First-principles data

OH-terminated amorphous Al2O3 (7.2 OH nm⁻²), reaction [C8H17S]* + MoCl5 → Cl* + [C8H17S]MoCl4 at a full inhibitor layer of 1-octanethiol (bound by OctSH + OH* → C8H17S* + H2O; 4.5 per nm²), 1.11 nm² cell by HSE06-D3(BJ)//r2SCAN+rVV10 (remark: not checked against measurements; from a constrained structure, not a true saddle; one patch of a glass that a learned potential made; the slab has a lower form; the top may be a constrained point on the way into the layer) -> transition-state energy relative to the separated reactants -0.04 eV
OH-terminated amorphous SiO2 (4.1 OH nm⁻²), reaction O-[C3H9Si]* + HfCl4 → O-HfCl3* + [C3H9Si]Cl at a full inhibitor layer of (dimethylamino)trimethylsilane (bound by SiMe3(NMe2) + H* → SiC3H9* + C2H7N; 2.8 per nm²), 1.45 nm² cell by optB88-vdW//r2SCAN+rVV10 (remark: not checked against measurements; one patch of a glass that a learned potential made; the slab has a lower form) -> transition-state energy relative to the separated reactants 0.80 eV, energy barrier with respect to the adsorbed state 1.46 eV, reaction energy to the adsorbed products, relative to the separated reactants -0.92 eV, overall reaction energy, separated reactants to separated products 0.00 eV
bare W(110), reaction HfCp(OMe)3 → Hf(C5H5)(OMe)2* + OMe* (HfCp(OMe)3 = (cyclopentadienyl)trimethoxohafnium) at a full inhibitor layer of acetic acid (bound by AcOH → C2H3O2* + ½ H2; 7.4 per nm²), 1.48 nm² cell by rev-vdW-DF2//r2SCAN+rVV10 (remark: not checked against measurements; from a constrained structure, not a true saddle) -> transition-state energy relative to the separated reactants 6.76 eV, energy barrier with respect to the adsorbed state 7.23 eV, ΔE_TS = E_TS(with inhibitor) − E_TS(without inhibitor), best site on each surface 9.53 eV
clean Ru(0001) surface, reaction Hf(NMe2)4 → Hf(NMe2)3* + NMe2* (Hf(NMe2)4 = tetrakis(dimethylamido)hafnium) at a full inhibitor layer of HCOOH (bound by HCOOH → CHO2* + ½ H2; 7.6 per nm²), 1.57 nm² cell by optB88-vdW//r2SCAN+rVV10 (remark: not checked against measurements; from a constrained structure, not a true saddle; the inhibitors move aside, over an unknown barrier) -> transition-state energy relative to the separated reactants 3.99 eV, energy barrier with respect to the adsorbed state 5.11 eV, ΔE_TS = E_TS(with inhibitor) − E_TS(without inhibitor), best site on each surface 6.56 eV
OH-terminated amorphous HfO2 (6.7 OH nm⁻²), reaction O-H* + Hf(NMe2)4 → O-Hf(NMe2)3* + HNMe2 (Hf(NMe2)4 = tetrakis(dimethylamido)hafnium) at a full inhibitor layer of (diethylamino)trimethylsilane (bound by SiMe3(NEt2) + H* → SiC3H9* + C4H11N; 2.5 per nm²), less one molecule per cell,, 1.19 nm² cell by HSE06-D3(BJ)//r2SCAN+rVV10 (remark: not checked against measurements; from a constrained structure, not a true saddle; one patch of a glass that a learned potential made; the top may be a constrained point on the way into the layer) -> transition-state energy relative to the separated reactants -1.04 eV, ΔE_TS = E_TS(with inhibitor) − E_TS(without inhibitor), best site on each surface 1.01 eV
glassy Si3N4, reaction Si-N + NH3 → Si-NH2 + H-N of one molecule with one Si-N bond, mean over 3 typical bonds by r2SCAN+rVV10 (remark: barely checked against measurements; a learned potential made the glass; probably about 0.2 eV too low, to judge by coupled cluster on molecules; many such bonds gave no path; at some sites the attacked bond doesn't fully break; at some sites a higher saddle may lie on the way) -> E_TS (vs. free gas + empty glass) 2.69 eV
hydroxylated monoclinic ZrO2(-111) with 4.5 bridging OH nm⁻², reaction [C4H8O]H* + MoO2Cl2 → [C4H8O]MoOCl2(OH)* at a full inhibitor layer of butanal (bound by butanal + H* → C4H9O*; 3.0 per nm²), less one molecule per cell,, 1.33 nm² cell by rev-vdW-DF2//r2SCAN+rVV10 (remark: not checked against measurements) -> transition-state energy relative to the separated reactants 0.25 eV, energy barrier with respect to the adsorbed state 2.13 eV, reaction energy to the adsorbed products, relative to the separated reactants 0.05 eV
bare TiN(100), reaction Mo(PhEt)2 → Mo(PhEt)* + PhEt* (Mo(PhEt)2 = bis(ethylbenzene)molybdenum), 1.16 nm² cell by RPBE//r2SCAN+rVV10 (remark: r2SCAN+rVV10 missed its lab check on barriers; a structure isn't fully relaxed; from a constrained structure, not a true saddle) -> transition-state energy relative to the separated reactants 1.81 eV